Computed values

| Compound | System | Theory | Remark | Result |
|---|---|---|---|---|
| β-Si3N4(0001) with 6.0 OH and 6.0 NH per nm², carrying the product of O-H* + Ru(EtCp)(dmpd) → O-Ru(EtCp)* + Hdmpd | H2 adsorbed, 1.50 nm² cell | transition-state theory on r²SCAN+rVV10 | not checked against measurements; includes a rearrangement of the surface; the reference surface relaxed to a lower form; the slab has a lower form | Arrhenius parameter Ea of molecular desorption at 250 °C 0.48 eV; lg(A/s⁻¹) for desorption of the undissociated molecule, T = 250 °C 15.3; log10 of the rate constant for non-dissociative desorption in s⁻¹ at 150 °C 9.6; log10 of the rate constant for non-dissociative desorption in s⁻¹ at 250 °C 10.7; log10 of the rate constant for non-dissociative desorption in s⁻¹ at 350 °C 11.4; log10 of the rate constant for non-dissociative desorption in s⁻¹ at 450 °C 11.9 |
| bare TiN(100) | reaction RuO4 → RuO3* + O* at a full inhibitor layer of diethyl sulfide (bound by Et2S → C2H5S* + C2H5*; 2.2 per nm²), less one molecule per cell,, 1.78 nm² cell, gas at 10 Pa | transition-state theory on r²SCAN+rVV10 | not checked against measurements; from a constrained structure, not a true saddle; no saddle was found; with estimated vibrations | log10 of the reaction probability at 250 °C 0.0 |
| bare Ru(0001) | reaction Si(NCO)4 → Si(NCO)3* + NCO* at a full inhibitor layer of (dimethylamino)trimethylsilane (bound by SiMe3(NMe2) → SiC5H14N* + ½ H2; 1.9 per nm²), less one molecule per cell,, 1.57 nm² cell | rev-vdW-DF2//r²SCAN+rVV10 | not checked against measurements; an unconfirmed saddle | transition-state energy relative to the separated reactants -1.77 eV; reaction barrier from the adsorbed state 1.51 eV; transition-state destabilization by the inhibitor (positive if raised), inhibited minus uninhibited surface at their respective best sites -0.33 eV |
| bare W(110) | reaction WOCl4 → WOCl3* + Cl* at a full inhibitor layer of aniline (bound by aniline → C6H6N* + ½ H2; 2.7 per nm²), less one molecule per cell,, 1.48 nm² cell, gas at 10 Pa | transition-state theory on r²SCAN+rVV10 | not checked against measurements; an unconfirmed saddle; the product can fall back, so it assumes a further step that takes 1 s; with estimated vibrations | log10 of the site-normalised net rate (s⁻¹) at 250 °C, parallel reactions not considered 1.1; log10 of the site-normalised net rate (s⁻¹) at 400 °C, parallel reactions not considered 0.9; log10 of the site-normalised net rate (s⁻¹) at 550 °C, parallel reactions not considered 0.7 |
| amorphous Al₂O₃ with 7.2 OH/nm² | reaction O-H* + MoO2Cl2 → O-MoO2Cl* + HCl at a full inhibitor layer of (dimethylamino)dimethyl(octyl)silane (bound by SiMe2(nOct)(NMe2) + H* → SiC10H23* + C2H7N; 2.7 per nm²), 1.11 nm² of surface per supercell | optB88-vdW//r²SCAN+rVV10 | not checked against measurements; one patch of a glass that a learned potential made; the slab has a lower form | overall energy change of reaction from isolated reactants to isolated products 0.09 eV |
| alpha-cristobalite SiO₂(101) with 4.9 surface hydroxyls per nm² present as single silanols | tricarbonyl(trimethylenemethane)ruthenium adsorbed, supercell area 1.63 nm², p_gas = 10 Pa | transition-state theory on r²SCAN+rVV10 | not checked against measurements | lg θeq for molecular adsorption at 250 °C, with no reactions considered -7.9 |
| AlN(0001), with NH2 on three in four of the top Al atoms and NH3 on the rest, carrying the product of N-H* + Ru(EtCp)(NC4H4) → N-Ru(EtCp)* + pyrrole | H2 adsorbed, 1.00 nm² of surface per supercell | r²SCAN+rVV10 | the polar slab has an unscreened field; the precursor's own reaction is doubtful | adsorption-induced dipole moment per cell, positive if its positive end points away from the surface 0.00 e Å; zero-point energy correction to the adsorption energy 0.05 eV; entropy of adsorption in the harmonic approximation at 250 °C and 1 bar -68 J/(mol K) |
| bare Cu(100) | RuO4 adsorbed, 1.01 nm² cell, gas at 10 Pa | transition-state theory on rev-vdW-DF2//r²SCAN+rVV10 | this method missed its lab check on desorption | lg θeq for molecular adsorption at 250 °C, with no reactions considered 0.0 |